{"formula": "ZnMg₂S₃", "sg": "Cc, No. 9", "xc": "DFT-r2SCAN", "r2SCAN-BTE κl ∥ a at room temperature [W/m·K]": 13.50, "r2SCAN lattice thermal conductivity κL in the b direction at room temperature from the phonon Boltzmann equation [W/m·K]": 11.65, "lattice contribution to the c-axis thermal conductivity at room temperature from Boltzmann transport theory at the r2SCAN level [W/m·K]": 13.66, "Λ50 at room temperature (phonon BTE, r2SCAN) [nm]": 111.5, "Tr(κL)/3 of the isotopically pure material at room temperature (BTE, r2SCAN functional) [W/m·K]": 13.29, "four-phonon contribution to the total scattering rate of heat-carrying phonons at room temperature (r2SCAN) [%]": 7.9}